DFT results

| compound | system | theory | remark | E(Ge at site) − E(Ge at mid-film), negative if favorable [eV per Ge] |
|---|---|---|---|---|
| a free-standing (101) film of 6 cation layers cut from tetragonal (P42/nmc) ZrO2 | indexed on a 3.6 × 3.6 × 5.2 Å cell, with 2 H2O taken up on each face, doped with 1 Ge for Zr per 45 Å² cell, dopants in the second cation layer | PBEsol on r²SCAN+rVV10 geometries | the same calculation in r2SCAN+rVV10 missed its lab check | -0.480 |
| a free-standing (101) film of 6 cation layers cut from anatase (I41/amd) TiO2 | 2×1 cell, bare, doped with 1 Ge for Ti per 39 Å² cell, dopants in the second cation layer | r²SCAN on r²SCAN+rVV10 geometries | the same calculation in r2SCAN+rVV10 missed its lab check | -0.031 |